DFT results

Task: estimate the r2SCAN+SOC result for a (110) slab of MoMn2Ga [No. 225] (t_film = 4.1 Å) (remark: doubtful).
Answer: N(E) within ~0.2 eV of EF 0.906 states/eV per atom, max. atomic spin moment ms 3.769 μB and largest absolute orbital contribution to an atom's magnetic moment 0.006 μB

Task: estimate the LDA result for the (110) surface of InAl5 [P4/mmm] (4.2 Å film) (remark: doubtful).
Answer: N(E) within ~0.2 eV of EF 0.544 states/eV per atom